crystal & space group & case & functional & remark & result \\
\hline
amorphous gallium zinc oxide with an atomic Ga:Zn ratio of 1:1 & - & O atom (bonded to 2 Ga and 1 Zn at 1.81 to 1.98 Å), defect-free, quenched sample 3 & HSE06 on r2SCAN geometries & such values missed their lab check; a learned potential made the glass & ¹⁷O quadrupolar coupling constant C_Q 5.32 MHz \\
pristine TiN(100) & - & C atom (in C4H13N2Si; bonded to 3 H and N; one of 4 alike) of the adsorbed product of the step SiH(NMe2)3 → SiH(NMe2)2* + NMe2*, coverage 0.86 per nm² & RPBE ΔSCF on r2SCAN+rVV10 geometries & its lab check passed, but had no case like this; the program warned about the relaxation's electronic state; the product may have lower forms; the hole is probably overscreened in this small cell; a charge-transfer final state, so the main line may lie higher & BE(C 1s) relative to the Fermi edge with single-line experimental calibration 286.65 eV \\
gas-phase reaction Zr(OtBu)4 + H2O → Zr(OH)(OtBu)3 + tBuOH & - & - & transition-state theory on PBE0-D3(BJ) & not checked against measurements; the saddle lies below the separated products; the reactants first form a complex; the barrier from the reactants' complex may be much higher & log10(k′/s⁻¹), with k′ the pseudo-first-order rate constant at 100 Pa co-reactant and 200 °C 1.2; log10(k′/s⁻¹), with k′ the pseudo-first-order rate constant at 100 Pa co-reactant and 300 °C 1.0; log10(k′/s⁻¹), with k′ the pseudo-first-order rate constant at 100 Pa co-reactant and 400 °C 0.9 \\
vapor-phase conversion of Mo(C6H6)(CO)2 into MoH(C6H6)(CH3O)(CO)2 via CH3OH oxidative addition & - & - & ωB97M-V//ωB97X-D3(BJ) & this method missed its lab check on activation energies & Δ‡H at 298 K (singlet PES, referenced to separated reactants) 27.0 kJ/mol \\
reaction Ni(EtCp)2* + H* → Ni(EtCp)* + EtCpH* on Al-terminated NiAl(100) & - & EtCpH: 1-ethylcyclopentadiene & harmonic transition-state theory on optB88-vdW//rev-vdW-DF2 & the same calculation in rev-vdW-DF2 missed its lab check on barriers; the path may rise further; only an estimate, as no saddle converged & base-10 logarithm of the per-site forward rate constant in s⁻¹ at 200 °C and unit coverages 1.3; base-10 logarithm of the per-site forward rate constant in s⁻¹ at 300 °C and unit coverages 3.5; base-10 logarithm of the per-site forward rate constant in s⁻¹ at 400 °C and unit coverages 5.1; common logarithm of the rate constant of the back reaction in s⁻¹ per site, at 300 °C and unit coverages -24.0 \\
hexagonal wurtzite GaN with 2.08% anion-site P doping & - & stress-free, Ga48PN47 cell & r²SCAN & not checked against measurements & cell parameter a 3.197 Å; c 5.209 Å \\
AlN & - & substitutional zinc impurity at the aluminum site paired with a substitutional yttrium impurity at the aluminum site, in its lowest form at each charge & DD-r2SCAN & not checked against measurements & defect relaxation volume in charge state +1 at E_F = E_VBM 16.4 Å^3; charge-state +1 relaxation volume, Fermi level pinned to the conduction band edge 23.4 Å^3; change in formation energy per unit tensile biaxial strain in the (001) plane for charge state +1 with the Fermi level at the valence band maximum -311 meV/%; lowest slope of formation energy vs. tensile strain among defect orientations, uniaxial stress along [100], charge +1, Fermi level at the valence band maximum -137 meV/%; formation energy change per unit tensile strain under [100] uniaxial stress, highest value over orientations, q = +1, E_F at the valence band maximum -80 meV/% \\
gas-phase dissociative ionization e⁻ + Mo(vtms)(CO)4 → Mo(vtms)(CO)3⁺ + CO + 2 e⁻ & - & vtms: vinyltrimethylsilane & PBE0-D3(BJ)//ωB97X-D3(BJ) & not checked against measurements; a structure keeps a stray imaginary mode & thermochemical threshold at 0 K 8.52 eV \\
the gas-phase protolysis MoO2(NH2)Br + NH3 → MoO2(NH2)2 + HBr & - & - & ωB97M-V//ωB97X-D3(BJ) & this method missed its lab check on activation energies; the saddle lies below the separated products & Δ‡H at 298 K (singlet PES, referenced to separated reactants) 53.3 kJ/mol \\
bixbyite In2O3 & Ia-3 & Mo on In's site next to interstitial F, charge 0, spin 1, on the In site with 6 O at a mean 2.19 Å, about C1 symmetry, nucleus: In with 6 O at 2.17 to 2.22 Å, 3.39 Å from the atom with the most spin & r2SCAN on HSE06 geometries & the isotropic part lacks core polarization & A_iso(¹¹⁵In) 139 MHz; axial component of the ¹¹⁵In hyperfine tensor, (A∥ − a_iso)/2 1.48 MHz \\
amorphous gallium zinc oxide with an atomic Ga:Zn ratio of 1:5 & - & Zn atom (with a share of the trapped electrons; neighbours O at 2.03, 2.04 and 2.13 Å; nearest metal Zn at 2.61 Å; 2.01 Å from the defect) at an O vacancy holding one H (charge -1; as H on metal; the missing O was bonded to 4 Zn; nearest metals Zn at 1.9 Å, Zn at 2.0 Å, Zn at 2.1 Å, Zn at 2.2 Å and Zn at 3.4 Å) & r2SCAN ΔSCF & not checked against measurements; a learned potential made the glass; it may ionize in a larger cell; metals trap two of the electrons, and in HSE06 such forms are almost never as stable as charge +1; without the cell's charged background, about 0.2 eV higher per unit of positive charge & Zn 2p core-level shift (CLS) from the mean Zn binding energy in the pristine film -0.39 eV \\
organosilica glass (SiCOH) with Si:CH3 = 3:1 (model composition Si30C10O55H30) & - & reaction Si-CH3 + H2S → Si-SH + CH4 of one molecule with one Si-CH3 bond, at one 1.83 Å bond picked as typical, with the attacked Si bonded to 3 O and 1 C, and the leaving C to 3 H and 1 Si at angles of 110°, 111° and 112° to the bond, in the product & r2SCAN+rVV10 & the glass is a bond-switching model & Bader charge on Si at the site of attack 3.13 e; Bader charge q of the S from the incoming molecule -0.67 e \\